DFT results

Compound; Space group; Case; Theory; Net spin on the atom (in its Voronoi cell) [electrons]
diamond cubic elemental silicon; #227; defect pair of a substitutional platinum impurity and carbon at an interstitial site, charge +1, spin 1/2, about Cs symmetry, nucleus: Pt with 5 Si at 2.40 to 2.68 Å, part of the defect, 3.6 Å from the atom with the most spin; PBEsol on HSE06 geometries; 0.010